{"compound": "LaPt2Zn2", "space_group": "I4/mmm", "method": "vdW-DF2", "average DOS within approximately ±0.2 eV of the Fermi level [states/eV per atom]": 0.459, "polycrystalline shear modulus in the Voigt-Reuss-Hill approximation [GPa]": 22.46, "Young's modulus (Voigt–Reuss–Hill average) [GPa]": 62.17, "elastic modulus C11 [GPa]": 117.8, "elastic modulus C12 [GPa]": 63.93, "elastic modulus C13 [GPa]": 80.55}
{"compound": "CCl2F3I", "space_group": "Cmce", "system": "uniaxial strain ∥ [001]: +1.2%", "method": "rVV10", "volume [Å^3/atom]": 20.9}